Crystal	System	Method	Remark	Result
a free-standing (101) film of 12 cation layers cut from polar orthorhombic (Pca21) ZrO2	polar axis c, with 1 × (F⁻ added on the positive face and O replaced by F on the negative face) per 37 Å² cell	r2SCAN on r2SCAN+rVV10 geometries	not checked against measurements; rough, as the bare film leaves this phase	reaction energy per pair of surface charges added to the bare film, consuming HF and releasing H₂O (negative = favorable) -3.964 eV
a free-standing (100) film of 8 cation layers cut from tetragonal (P42/nmc) HfO2	indexed on a 3.6 × 3.6 × 5.2 Å cell, with 3 HF taken up on each face per 37 Å² cell	r2SCAN on r2SCAN+rVV10 geometries	not checked against measurements; it may have no barrier to the lower form; rough, as the bare film leaves this phase; only metastable	integral adsorption energy per HF, starting from the uncovered film (negative for exothermic uptake) -1.678 eV
isolated slab with 8 metal-atom layers built from bulk ferroelectric Pca21 Hf₀.₅Zr₀.₅O₂ in the (011) orientation	polar axis c, Hf and Zr in alternate planes, at -3% biaxial strain, with 1 × (OH⁻ added on the positive face and H⁺ added on the negative face) per 35 Å² cell	HSE06 on r2SCAN+rVV10 geometries	not checked against measurements; rough, as the bare film leaves this phase	reaction energy ΔE per +/− charge pair deposited on the surfaces of the adsorbate-free slab, with H₂O as reactant (negative if downhill) -0.374 eV